DFT results

compound; symmetry; case; functional; remark; result
WAu2S4; I-42m, #121; -; SG4; doubtful; "average ε∞ 7.840; long-wavelength refractive index n∞ averaged over polarisation directions 2.800"
ZrCu2Si2; Fmmm; -; r2SCAN+SOC; -; cell volume per atom 14.2 Å³ per atom
Pd2LaBaAs2; P-3m1, #164; -; PET-OMat-S (machine-learned potential); without LO-TO splitting; maximum zone-center phonon frequency (no LO-TO splitting) 191 1/cm
AuCuDy2; Fm-3m, #225; [110], [001] shear strain component = +3%; r2SCAN; -; "D(E) averaged from about 0.2 eV below to about 0.2 eV above EF 1.703 states/eV per atom; average vF 1.991 10⁵ m/s; spin polarisation of the electronic states near the Fermi level -69.32 %; maximum spin magnetic moment on a single atom 4.628 μ_B; E_strained − E_unstrained -238.3 meV/atom; shear stress τ 1.077 GPa"
Ni7Cu; Fm-3m; on the lattice of Ni7Ag; r2SCAN; without LO-TO splitting; maximum zone-center phonon frequency (no LO-TO splitting) 260 1/cm
Cu4WHf; F-43m, #216; -; HSE03; -; calculated VBM–CBM gap 0.00 eV
Ca2SbBr; P4/mmm, #123; -; r2SCAN; -; formation energy from the elements -1.64 eV/atom
orthorhombic gadolinium scandate; -; uniaxially strained by -3% along [001], zero transverse strain; HSE06; -; lowest optical phonon frequency at Γ (imaginary shown as negative) 88.85 1/cm